Simulation summary

We ran r2SCAN on a substitutional Mo dopant in fcc elemental silver (remark: the same calculation in PBEsol missed its lab check) and found that its V_rel is 1.7 Å³, its slope of the defect formation energy versus biaxial strain in the (111) plane (tensile positive) is -12 meV/% and its slope of defect formation energy vs. axial tensile strain, uniaxial stress in the [100] direction is -2 meV/%.